compound & system & theory & remark & result \\
\hline
free-standing (100)-cut membrane of rutile-structured TiO2 (P42/mnm) comprising 6 cationic layers & 3 adsorbed HF per face in a 2×2 cell (54 Å²) & r2SCAN+rVV10 & not checked against measurements & spacing between cation layers 1 and 2 (counted from the surface, mean of both faces) 2.296 Å; spacing between cation layers 2 and 3 (counted from the surface, mean of both faces) 2.313 Å; spacing between cation layers 3 and 4 (counted from the surface, mean of both faces) 2.293 Å \\
freestanding (111)-oriented Hf0.5Zr0.5O2 thin film 5 cation layers thick, cut from the ferroelectric orthorhombic Pca2_1 phase & alternating hafnium and zirconium planes, polar along c, oxygen atoms added in peroxide form, 4 for every 45 Å² of each face & r2SCAN+rVV10 & not checked against measurements & spacing between cation layers 1 and 2 (counted from the polarization's positive face) 3.055 Å; spacing between cation layers 2 and 3 (counted from the polarization's positive face) 2.961 Å; spacing between cation layers 3 and 4 (counted from the polarization's positive face) 2.968 Å; spacing between cation layers 4 and 5 (counted from the polarization's positive face) 3.067 Å \\
freestanding (100)-oriented ZrO2 thin film 4 cation layers thick, cut from the ferroelectric orthorhombic Pca2_1 phase & c-axis polarization, 2 H2O added to each side of the slab, in-plane cell area 26 Å² & r2SCAN+rVV10 & not checked against measurements & spacing between cation layers 1 and 2 (counted from the surface, mean of both faces) 2.664 Å; spacing between cation layers 2 and 3 (counted from the surface, mean of both faces) 2.649 Å \\
freestanding (010)-oriented HfO2 thin film 4 cation layers thick, cut from the ferroelectric orthorhombic Pca2_1 phase & unpassivated film, lattice optimized in the film plane, pre-relaxation areas, c is the polar axis & r2SCAN+rVV10 & not checked against measurements & spacing between cation layers 1 and 2 (counted from the surface, mean of both faces) 2.236 Å; spacing between cation layers 2 and 3 (counted from the surface, mean of both faces) 2.694 Å \\
free-standing (100)-cut membrane of rutile-structured SnO2 (P42/mnm) comprising 6 cationic layers & 2×1 cell, with 1 × (O replaced by 2 F) on each face per 30 Å² cell & r2SCAN+rVV10 & not checked against measurements & spacing between cation layers 1 and 2 (counted from the surface, mean of both faces) 2.381 Å; spacing between cation layers 2 and 3 (counted from the surface, mean of both faces) 2.378 Å; spacing between cation layers 3 and 4 (counted from the surface, mean of both faces) 2.378 Å \\
freestanding (11-20)-oriented film of wurtzite ZnO (P63mc, 10 cation layers thick) & adsorbate density 1 NH3/29 Å² on each face & r2SCAN+rVV10 & not checked against measurements & spacing between cation layers 1 and 2 (counted from the surface, mean of both faces) 1.440 Å; spacing between cation layers 2 and 3 (counted from the surface, mean of both faces) 1.666 Å; spacing between cation layers 3 and 4 (counted from the surface, mean of both faces) 1.592 Å; spacing between cation layers 4 and 5 (counted from the surface, mean of both faces) 1.627 Å; spacing between cation layers 5 and 6 (counted from the surface, mean of both faces) 1.604 Å \\
isolated slab of 8 cation layers cleaved from bulk α-Al2O3 (corundum, R-3c) along the (01-12) plane & hkl in the 4.8 × 4.8 × 13.0 Å cell setting, 2 HF/24 Å² adsorbed on each face & r2SCAN+rVV10 & not checked against measurements & spacing between cation layers 1 and 2 (counted from the surface, mean of both faces) 1.507 Å; spacing between cation layers 2 and 3 (counted from the surface, mean of both faces) 2.029 Å; spacing between cation layers 3 and 4 (counted from the surface, mean of both faces) 1.425 Å; spacing between cation layers 4 and 5 (counted from the surface, mean of both faces) 2.055 Å \\